{"formula": "magnesium substituting for aluminum at the 180-degree domain wall on (21-30) in wurtzite AlN", "case": "IDB* with kinks every 2½ cells, wall stepping by motion of these kinks, +4% biaxial strain perpendicular to the polar axis, charge state -1, one defect per 83 Å² of wall area", "xc": "HSE06 on r2SCAN+rVV10 geometries", "remark": "not checked against measurements; uncorrected for its images' field, which can attract the wall", "easier-direction activation barrier for a domain-wall step across the defect [eV]": 0.537, "migration barrier for the domain-wall step through the defect, harder direction [eV]": 0.542, "overall energy barrier for the domain wall to pass the defect, easier direction [eV]": 0.778, "maximum cumulative energy rise as the domain wall passes the defect, harder direction [eV]": 0.833}
{"formula": "wurtzite GaN", "case": "(0001) film at -2% biaxial strain", "xc": "r²SCAN", "remark": "not checked against measurements", "ε_⊥^S (static, E ⊥ c)": 9.09, "low-frequency dielectric constant for E ∥ c, clamped cell": 10.40}
{"formula": "gas-phase reaction WO2I2 → WOI2 + O", "xc": "PBE0-D3(BJ)", "remark": "not checked against measurements", "Δ_rH(298 K) [kJ/mol]": 653.3, "entropy of reaction at 298 K and 1 bar [J/(mol K)]": 158}
{"formula": "the gas-phase dissociative ionization e⁻ + HOCO → C(OH)⁺ + O + 2 e⁻", "case": "parent molecule: hydroxyformyl radical", "xc": "ωB97M-V//ωB97X-D3(BJ)", "remark": "not checked against measurements", "thermochemical threshold E_th(0 K) [eV]": 14.46}
{"formula": "amorphous Nb2O5", "case": "one Ne atom", "xc": "PBE0-D3(BJ) on r2SCAN+rVV10 geometries", "remark": "not checked against measurements; a learned potential made the glass; in some cells the top is approximate, as no saddle converged", "median permeation barrier over 5 cells (highest point on the lowest-barrier path through the glass, relative to the free gas) [eV]": 1.06, "overall diffusion barrier along the optimal minimum-energy path (MEP) through the glass, referenced to the lowest-energy site (5-cell median) [eV]": 1.13}
{"formula": "the reaction Ru(Me-amd)* + H* → Ru* + HMe-amd* on Al-terminated RuAl(100)", "case": "HMe-amd: N,N'-dimethylacetamidine, Me-amd: N,N'-dimethylacetamidinate", "xc": "rev-vdW-DF2", "remark": "this method missed its lab check; the saddle is only one stage's, and another may be higher; a lower path, on which other bonds change too, may exist; DFT didn't follow the whole path", "activation energy relative to the separately adsorbed reactants [eV]": 1.28}
{"formula": "NbSi2", "sg": "No. 180", "case": "substitutional Si on the Nb sublattice paired with a single Nb vacancy", "xc": "GGA-PBEsol", "remark": "the same calculation in r2SCAN missed its lab check on diffusion in compounds; a lower path may exist", "migration barrier in the basal plane [eV]": 4.49, "sum of defect formation energy and basal-plane migration barrier, stoichiometric crystal at 300 °C [eV]": 9.88, "migration energy in the basal plane, referenced to the lowest-energy metastable state on the migration path [eV]": 4.33, "migration energy E_m (∥ c) [eV]": 4.22, "Q∥c (formation plus migration), stoichiometric crystal at 300 °C [eV]": 9.61}
{"formula": "HfSi", "sg": "Pnma", "case": "Si on Hf's site paired with one Hf vacancy", "xc": "r²SCAN", "remark": "not checked against measurements; a lower path may exist", "activation volume of migration along the b axis [Å^3]": 4.2, "Vineyard attempt frequency along b [THz]": 9.4, "unstable-mode frequency (magnitude) at the saddle point for diffusion along the b axis [THz]": 1.3}
{"formula": "amorphous mixed oxide of indium, gallium and zinc in the atomic proportions 2:1:2", "case": "O vacancy (charge +1; the missing O was bonded to 2 In and 1 Zn; nearest metals In at 2.0 Å, In at 2.1 Å, Zn at 2.3 Å, Zn at 2.9 Å and Ga at 3.6 Å)", "xc": "HSE06 on r2SCAN geometries", "remark": "not checked against measurements; a learned potential made the glass; it may ionize in a larger cell; this form is never the stable one in HSE06", "RMS field spread σ_B of the whole In, Ga and H EPR hyperfine pattern about its center of gravity [mT]": 219.0, "RMS field spread σ_B of the whole In, Ga and H EPR hyperfine pattern about its center of gravity (largest single-nucleus contribution excluded) [mT]": 76.5, "participation ratio P of the spin distribution (~160-atom cell, whole cell = 1)": 0.074}
{"formula": "elementary step WOCl3* + * → WCl3* + O* on tetragonal WSi2(112) with Si termination", "xc": "harmonic transition-state theory on RPBE//rev-vdW-DF2", "remark": "the surface itself rearranges; the saddle has no imaginary mode on a rigid slab; further bonds break past the saddle", "log10(k_f/s⁻¹) at 200 °C": 10.8, "log10(k_f/s⁻¹) at 300 °C": 11.2, "log10(k_f/s⁻¹) at 400 °C": 11.5, "log10 of the reverse rate constant in s⁻¹ at 300 °C, per site at unit coverages": 0.3}
{"formula": "amorphous In-Ga-O with In:Ga = 1:2", "case": "O atom (neighbours Ga at 1.89 Å (which has 3 O), Ga at 1.93 Å (4 O), Ga at 2.09 Å (5 O), In at 2.35 Å (6 O); 3.69 Å from the defect) at an O vacancy holding one H (charge 0; as H on metal; the missing O was bonded to 2 Ga; nearest metals Ga at 1.6 Å, Ga at 1.9 Å, Ga at 2.6 Å, In at 3.2 Å and Ga at 3.5 Å)", "xc": "LAK on r2SCAN geometries", "remark": "not checked against measurements; a learned potential made the glass; it may ionize in a larger cell; this form is never the stable one in HSE06", "A_iso(¹⁷O) [MHz]": -60.1, "¹⁷O hyperfine coupling A_xx (smallest-magnitude principal value) [MHz]": -49.8, "principal ¹⁷O hyperfine coupling constant of intermediate magnitude [MHz]": -50.0, "¹⁷O HFC tensor principal value of greatest magnitude [MHz]": -80.6}
{"formula": "freestanding (010)-oriented ZrO2 thin film 6 cation layers thick, cut from the ferroelectric orthorhombic Pca2_1 phase", "case": "polar direction c, strained +1.5% along both in-plane directions, no surface passivation", "xc": "r2SCAN+rVV10", "remark": "not checked against measurements; it may have no barrier to the lower form; only metastable", "effective coordination number (ECoN) of cation layer 1, counted from the surface (average of the two surfaces)": 5.2, "effective coordination number (ECoN) of cation layer 2, counted from the surface (average of the two surfaces)": 6.8, "effective coordination number (ECoN) of cation layer 3, counted from the surface (average of the two surfaces)": 6.8}
{"formula": "gas-phase protolysis Rh(C2H4)2(acac) + CH3OH → Rh(C2H4)2(CH3O) + Hacac", "case": "Hacac: acetylacetone (enol), acac: acetylacetonate", "xc": "ωB97X-D3(BJ)", "ΔS_rxn at 298 K and 1 bar [J/(mol K)]": 36.0, "reaction zero-point energy change ΔE_ZPE [kJ/mol]": -5.4}
{"formula": "solid W(C5H5)(CO)3H", "case": "molecular crystal, space group P21/c, 4 formula units per primitive cell", "xc": "r2SCAN+rVV10//rev-vdW-DF2", "remark": "the same calculation in rev-vdW-DF2 missed its lab check on differences between like compounds", "vibrationless sublimation energy Δ_subE at 0 K [kJ/mol]": 97.6, "enthalpy of sublimation at 298 K [kJ/mol]": 92.5}
{"formula": "gaseous Ni(O2CH)2", "case": "name: bis(formato)nickel", "xc": "B2GP-PLYP-D3(BJ)//ωB97X-D3(BJ)", "remark": "not checked against measurements; a ground state's spin is unsure", "electron affinity (vertical) [eV]": 1.54, "EA_adiab [eV]": 2.34}
{"formula": "HfO2 on GaN(0001)", "case": "mean line of the regular O atoms inside the amorphous HfO2 in a stack", "xc": "HSE06 ΔSCF", "remark": "one small model of the interface", "O 1s line position on the binding-energy scale (GaN VBM at zero, calibrated to one measured line) [eV]": 528.29}
{"formula": "clean (111) facet of Cu", "case": "reaction SiPh(OMe)3 → C9H13O3Si* + H* (by C-H scission; SiPh(OMe)3 = trimethoxy(phenyl)silane), lateral cell area: 1.48 nm²", "xc": "RPBE//r2SCAN+rVV10", "remark": "not checked against measurements", "final-state energy with products adsorbed, relative to reactants at infinite separation [eV]": 2.22}
{"formula": "HfZrO4", "sg": "Pc", "case": "Si on Hf's site next to interstitial O, an ordered alloy, in its lowest form at each charge", "xc": "DD-r2SCAN", "remark": "not checked against measurements", "defect relaxation volume for q = 0 [Å^3]": 3.7, "dE_f/dε for biaxial strain in the (001) plane, tension positive, q = 0 [meV/%]": -197, "formation energy change per unit tensile strain under [100] uniaxial stress, defect charge 0 [meV/%]": -39}
{"formula": "dissociative ionization channel e⁻ + Fe(O2CH) → O2CH⁺ + Fe + 2e⁻ (gas phase, rearranged cation)", "xc": "B2GP-PLYP-D3(BJ)//ωB97X-D3(BJ)", "remark": "not checked against measurements; a ground state's spin is unsure", "thermochemical threshold E_th(0 K) [eV]": 11.18}
{"formula": "hafnium substituting for aluminum at the 180-degree domain wall on (11-20) in wurtzite AlN", "case": "armchair inversion domain boundary, charge state +1, one defect per 107 Å² of wall area", "xc": "HSE06 on r2SCAN+rVV10 geometries", "remark": "not checked against measurements; uncorrected for its images' field, which can attract the wall", "E_bind (defect–wall, positive when attractive) [eV]": 0.028, "absolute difference in defect energy between the two domains [eV]": 0.000}
{"formula": "the reaction CH2C(CH)NH2* → CH2C(C)NH2* + H* on Mo/N-terminated β-Mo2N(001)", "xc": "rev-vdW-DF2", "remark": "the program warned about an electronic state", "r(C···H) of the scissile bond in the transition structure [Å]": 1.61, "ν_imag of the transition state (magnitude, slab frozen) [1/cm]": 720, "net Bader charge of the adsorbate at the transition state [e]": -1.07, "ZPE(TS) − ZPE(reactant state) [eV]": -0.10}
{"formula": "gaseous ZrI3", "case": "name: zirconium triiodide", "xc": "binary-encounter-Bethe (BEB) theory on Hartree-Fock orbitals with an ωB97M-V threshold", "remark": "not checked against measurements; Hartree-Fock's electronic state may differ from DFT's", "k_iz (Maxwellian, T_e = 2 eV) [m³/s]": 1e-15, "k_iz (Maxwellian, T_e = 3 eV) [m³/s]": 7.4e-15, "k_iz (Maxwellian, T_e = 5 eV) [m³/s]": 4.1e-14, "k_iz (Maxwellian, T_e = 10 eV) [m³/s]": 1.8e-13}
{"formula": "atomic H adsorbed on Co/Si-terminated CoSi(100) precovered with 3.8 CO per nm²", "case": "simulation cell of 1.56 nm² in the surface plane", "xc": "optB88-vdW//rev-vdW-DF2", "remark": "the same calculation in rev-vdW-DF2 missed its lab check on clean surfaces; the clean surface's cell may differ in width", "ΔΔE_ads vs. clean surface (positive = weaker binding) [eV]": 0.02}
{"formula": "the reaction Si2H6* → 2 SiH3* on Si-terminated C49-TiSi2(021) (axes a < c < b)", "xc": "harmonic transition-state theory on RPBE//rev-vdW-DF2", "remark": "the path may rise further; only an estimate, as no saddle converged; further bonds break past the saddle; the reactant is unbound in this method, so this means little", "log10(k_f/s⁻¹) at 200 °C": 10.6, "log10(k_f/s⁻¹) at 300 °C": 10.9, "log10(k_f/s⁻¹) at 400 °C": 11.1}